Formula	Case	Theory	Remark	Energy above the polar orthorhombic phase (Pca2_1) [meV per formula unit]
m-phase HfO2 (P21/c) containing strontium at 6.25% and tantalum at 12.5% of all cations	stress-free, one quasi-random Hf26Ta4Sr2O64 cell	GGA-PBEsol	not checked against measurements	-69.1
P42/nmc HfO2 with S replacing 3.12% of the anions	stress-free, Hf32O62S2 cell	HSE06 on r2SCAN+rVV10 geometries	the same calculation in r2SCAN+rVV10 missed its lab check; the tetragonal cell is distorted, and is tetragonal only on average	48.7
non-polar orthorhombic (Pbcn) HfO2 with Se on 3.12% of the anion sites	stress-free, Hf32O62Se2 cell	r2SCAN+rVV10	not checked against measurements	15.7
Mg-doped monoclinic Hf0.5Zr0.5O2 (P21/c) with 3.12% of cation sites doped, charge-compensating O vacancies on 1.56% of O sites and uncompensated O vacancies on a further 1.56%	stress-free, one quasi-random Zr16Hf15MgO62 cell	r²SCAN	not checked against measurements	-47.3
m-phase HfO2 (P21/c) containing calcium at 3.12% and niobium at 6.25% of all cations	stress-free, one quasi-random Hf29Nb2CaO64 cell	GGA-PBEsol	not checked against measurements	-57.1
Ba,Mo:HfO2, orthorhombic Pbcn, 3.12% Ba + 3.12% Mo on cation sites	stress-free, one quasi-random Hf30BaMoO64 cell	GGA-PBEsol	not checked against measurements	29.7
t-phase Hf0.5Zr0.5O2 (P42/nmc) doped with 6.25% Sc (cation-site basis) and 3.12% H (anion-site basis)	stress-free, one quasi-random Hf15Zr15Sc2O62H2 cell	r2SCAN+rVV10	this method missed its lab check	49.2
Sr,Nb:HfO2, orthorhombic Pbcn, 6.25% Sr + 12.5% Nb on cation sites	stress-free, one quasi-random Hf26Nb4Sr2O64 cell	r²SCAN	not checked against measurements	-7.7
yttrium and gadolinium co-doped monoclinic ZrO2 (P21/c) on 3.12% and 3.12% of cation sites respectively, with 1.56% of O sites vacant for charge compensation	stress-free, one quasi-random Zr30YGdO63 cell	HSE06 on r2SCAN+rVV10 geometries	not checked against measurements	-53.5
antipolar orthorhombic Pbca Hf0.5Zr0.5O2 with cation fractions of 9.38% scandium and 9.38% phosphorus	stress-free, one quasi-random Hf13Zr13Sc3P3O64 cell	GGA-PBEsol	not checked against measurements	49.7
Ti-doped m-Hf0.25Zr0.75O2 (P21/c), 3.12 cat% Ti	stress-free, one quasi-random Zr24Hf7TiO64 cell	HSE06 on r2SCAN+rVV10 geometries	not checked against measurements	-64.6
m-phase Hf0.5Zr0.5O2 (P21/c) containing aluminum at 3.12% and phosphorus at 3.12% of all cations	stress-free, one quasi-random Hf15Zr15AlPO64 cell	GGA-PBEsol	not checked against measurements	-61.4
antipolar orthorhombic (Pbca) ZrO2 with Mg on 3.12% of the cation sites and Mo on 3.12% of the cation sites	stress-free, one quasi-random Zr30MgMoO64 cell	r²SCAN	not checked against measurements	-8.4
t-phase HfO2 (space group P42/nmc) with 6.25 cation% Sc and 6.25 cation% P	stress-free, one quasi-random Hf28Sc2P2O64 cell	LDA	the same calculation in r2SCAN+rVV10 missed its lab check; the tetragonal cell is distorted, and is tetragonal only on average	-80.1
antipolar orthorhombic (Pbca) HfO2 with N on 3.12% of the anion sites and F on 3.12% of the anion sites	stress-free, Hf32O60N2F2 cell	GGA-PBEsol	not checked against measurements	-15.5
antipolar orthorhombic (Pbca) HfO2 with Al on 12.5% of the cation sites, Si on 6.25% of the cation sites and compensating vacancies on 3.12% of the O sites	stress-free, one quasi-random Hf26Al4Si2O62 cell	LDA	not checked against measurements	-24.5